| Compound | System | Theory | Remark | Result |
|---|---|---|---|---|
| (101) face of α-cristobalite SiO2 carrying 4.9 NH2 per nm² | etch step (*O)3Si(NH2) + HCl(g) → (*O)3SiCl + NH3(g) (HCl replacing NH2), 1.63 nm² supercell | r2SCAN+rVV10 | not checked against measurements; a proton is already shared or passed in the adsorbed state; the surface is metastable, as it has a lower form | adsorption energy ΔE_ads of the unreacted species (more negative = more strongly bound) -0.78 eV |
| baddeleyite-type hafnium(IV) oxide | Os substitutional on Hf, q = -1, S = 1/2, approximately C1 symmetry | HSE06 | - | summed spin population Σρ(Hf) 0.01 electrons; summed spin population Σρ(O) 0.17 electrons; summed spin population Σρ(Os) 0.82 electrons |